{"compound": "OH-terminated amorphous SiO2 (4.1 OH nm⁻²)", "system": "isopropoxodimethylaluminium adsorbed on a full inhibitor layer of acetic acid (bound by AcOH + OH* → C2H3O2* + H2O; 3.4 per nm²), less one molecule per cell,, supercell area of 1.45 nm²", "method": "transition-state theory on HSE06-D3(BJ)//r²SCAN+rVV10", "remark": "not checked against measurements; one patch of a glass that a learned potential made; the slab has a lower form; with estimated vibrations", "Arrhenius activation energy of molecular desorption (250 °C) [eV]": 1.34, "log10 of the rate constant of molecular desorption in s⁻¹ (150 °C)": 4.3, "log10 of the rate constant of molecular desorption in s⁻¹ (250 °C)": 7.3, "log10 of the rate constant of molecular desorption in s⁻¹ (350 °C)": 9.4}